{"compound": "the reaction ScCp2* + AlH3Cl* → ScHCp2* + AlH2Cl* on Al/Sc-terminated Al3Sc(111)", "method": "rev-vdW-DF2", "remark": "this method puts whole depositions too far uphill", "reaction energy (each species adsorbed separately) [eV]": -0.42}
{"compound": "adsorbed NO on the (111) surface of molybdenum", "system": "simulation cell of 1.2 nm² in the surface plane", "method": "rev-vdW-DF2", "remark": "the surface itself rearranges; at best metastable in rev-vdW-DF2", "work function (11.6 per nm²) [eV]": 6.13, "mean Bader charge per adsorbate (11.6 per nm²) [e]": -1.01, "work function (15.0 per nm²) [eV]": 6.06, "mean Bader charge per adsorbate (15.0 per nm²) [e]": -0.97}
{"compound": "anatase (titanium dioxide)", "system": "Al replacing Ti (Al_Ti), charge 0, spin 1/2, about Cs symmetry, nucleus: O with 2 Ti at 1.88 to 2.00 Å and 1 Al at 1.89 Å, 2.65 Å from the atom with the most spin, mean of 2 alike", "method": "r2SCAN on HSE06 geometries", "remark": "a lower, rearranged state exists; in a test radical the isotropic part was over 25% off the all-electron value", "isotropic ¹⁷O hyperfine coupling a [MHz]": -11.2, "axial ¹⁷O hyperfine coupling b (A∥ = a + 2b) [MHz]": -8.17}
{"compound": "bare Ru(0001)", "system": "ordered monolayer of the amine C12H27N (R-NH2 → RNH2*, R = dodecyl), 5.29 molecules per nm², 1 per cell", "method": "optB88-vdW on rev-vdW-DF2 geometries", "remark": "not checked against measurements", "reaction energy per molecule (from the uncoated surface and the gas, negative if favourable) [eV]": -2.29}
{"compound": "tetragonal polymorph of ZrO2 (P42/nmc) with 6.25% of its cations replaced by Y, one cation plane normal to the polar phase's b axis being filled before the adjacent one is started, and 1.56% of its O sites left vacant to balance the charge", "system": "fully relaxed Zr30Y2O63 supercell", "method": "PBEsol", "remark": "the same calculation in r2SCAN+rVV10 missed its lab check", "mean static permittivity (at fixed strain)": 45.3, "lowest principal static permittivity (at fixed strain)": 22.3, "middle principal static permittivity (at fixed strain)": 56.0, "highest principal static permittivity (at fixed strain)": 57.5}
{"compound": "amorphous oxide of Ga and Zn in the atomic ratio 1:5", "system": "O atom (bonded to 1 Ga and 2 Zn; 3.28 Å from the defect) at an O vacancy holding one H (charge -1; as H on metal; the missing O was bonded to 1 Ga and 3 Zn; nearest metals Zn at 1.4 Å, Zn at 1.9 Å, Zn at 2.0 Å, Ga at 2.3 Å and Zn at 3.3 Å)", "method": "HSE06 on r2SCAN geometries", "remark": "such values missed their lab check; a learned potential made the glass; it may ionize in a larger cell; metals trap two of the electrons, and in HSE06 such forms are almost never as stable as charge +1", "quadrupole coupling C_Q of ¹⁷O [MHz]": 5.56}
{"compound": "gas-phase dissociative ionization e⁻ + iPrOH → iPr⁺ + OH + 2 e⁻", "system": "parent molecule: isopropanol", "method": "ωB97M-V//ωB97X-D3(BJ)", "thermochemical threshold energy at 0 K [eV]": 11.24}
{"compound": "the gas-phase reaction Mo(CO)6 → Mo(CO)5 + CO", "method": "PBE0-D3(BJ)", "Mo-C distance to the leaving ligand in the reactant [Å]": 2.051, "total Wiberg-Mayer bond order to the leaving ligand": 0.79, "relaxed force constant of the bond that breaks [N/m]": 205, "Bader charge on the leaving ligand in the reactant [e]": -0.22, "electronic dissociation energy to unrelaxed fragments [kJ/mol]": 192}
{"compound": "amorphous In-Ga-Zn-O (In:Ga:Zn = 5:1:3)", "system": "O atom (of a hydroxyl; neighbours Zn at 2.02 Å (which has 4 O), In at 2.30 Å (5 O), In at 2.55 Å (6 O); H at 0.975 Å; 0.97 Å from the defect) at interstitial H (charge -1; as a hydroxyl; nearest metals Zn at 2.6 Å, In at 2.6 Å, Zn at 3.0 Å, In at 3.0 Å and In at 3.2 Å)", "method": "r²SCAN", "remark": "not checked against measurements; a learned potential made the glass; it may ionize in a larger cell; metals trap two of the electrons, and in HSE06 such forms are almost never as stable as charge +1; includes a lasting rearrangement of the glass; without the cell's charged background, about 0.2 eV higher per unit of positive charge; with the core hole its sign may differ", "initial-state O 1s binding-energy shift (relative to its element's mean in the defect-free film) [eV]": 0.11, "initial-state O 1s binding-energy shift (relative to the same atom without the defect) [eV]": -0.09}
{"compound": "isolated system of one neutral technetium atom and one neutral antimony atom", "system": "state: lowest found, energy reference: free atoms", "method": "scalar-relativistic Hartree-Fock", "remark": "not checked against measurements", "interaction energy (0.35 Å apart) [eV]": 8549.6, "interaction energy (0.4 Å apart) [eV]": 5878.7, "interaction energy (0.45 Å apart) [eV]": 4230.3, "interaction energy (0.5 Å apart) [eV]": 3145.1, "interaction energy (0.6 Å apart) [eV]": 1810.9, "interaction energy (0.7 Å apart) [eV]": 1044.6}
{"compound": "amorphous SiO2", "system": "one N2 molecule, at one cell's lowest site, centred 3.06 Å from the nearest atom of the undisturbed glass, closest contact N to O 2.97 Å, at rest", "method": "r2SCAN+rVV10", "remark": "a learned potential made the glass", "Bader charge of the molecule [e]": -0.01, "bond length in the molecule [Å]": 1.112, "largest displacement of an atom of the glass [Å]": 0.08, "strain energy of the glass [eV]": 0.01}
{"compound": "amorphous InGaZnO4 (cooled at 270 K/ps)", "system": "O atom (bonded to 2 Ga and 2 Zn; 3.60 Å from the defect) at an O vacancy holding one H (charge -1; as H on metal; the missing O was bonded to 1 In, 1 Ga and 2 Zn; nearest metals Zn at 1.8 Å, In at 2.0 Å, Ga at 2.2 Å, Zn at 2.3 Å and In at 3.4 Å)", "method": "LAK on r2SCAN geometries", "remark": "such values missed their lab check; a learned potential made the glass; it may ionize in a larger cell; metals trap two of the electrons, and in HSE06 such forms are almost never as stable as charge +1; includes a lasting rearrangement of the glass", "quadrupole coupling C_Q of ¹⁷O [MHz]": 4.18}